Computed values

Formula, Theory, Remark, Result
crystalline Ta3YN4 gate electrode on a-ZrO2, r2SCAN meta-GGA, a learned potential made the glass, vacuum WF of the gate electrode with the dielectric removed 3.015 eV; work of separation with slabs frozen at the interface geometry 1.846 J m-2
"crystalline WZrC2 gate electrode on a-HfO2, interfacial oxygen 4.5 nm⁻²", r2SCAN meta-GGA, a learned potential made the glass, vacuum WF of the gate electrode with the dielectric removed 4.892 eV
"crystalline Pt3W gate electrode on a-Al2O3, interfacial oxygen 7 nm⁻²", r2SCAN meta-GGA, a learned potential made the glass, vacuum WF of the gate electrode with the dielectric removed 6.362 eV; work of separation with slabs frozen at the interface geometry 2.589 J m-2
PdV on amorphous ZrO2, r2SCAN meta-GGA, a learned potential made the glass, vacuum WF of the gate electrode with the dielectric removed 4.240 eV; work of separation with slabs frozen at the interface geometry 2.117 J m-2